VRuIrZn [F-43m, #216] by r2SCAN meta-GGA => plasma frequency 2.09 eV, rms Fermi velocity 4.00 ×10⁵ m/s, resistivity times mean free path 47.6 ×10⁻¹⁶ Ω m²
LiAgPbCl6 [P-31c, #163] by r²SCAN+rVV10 => electrons per atom (filled shells, Ag 4d) 9.8, band centre from the valence band top (filled shells, Ag 4d) -1.84 eV, electrons per atom (filled shells, Pb 6s) 1.4, band centre from the valence band top (filled shells, Pb 6s) -8.39 eV, electrons per atom (filled shells, Pb 6p) 1.6, electrons per atom (filled shells, Cl 3p) 5.5
EuYAl6(BO3)8 [C2] by r2SCAN meta-GGA => electron mass (along a) 18 m_e
Mg2Ni3Rh [P6_3/mmc, #194] by r2SCAN meta-GGA => colour CIELAB (L*) 82, colour CIELAB (a*) 0.00, colour CIELAB (b*) 1, colour CIELAB (C*) 1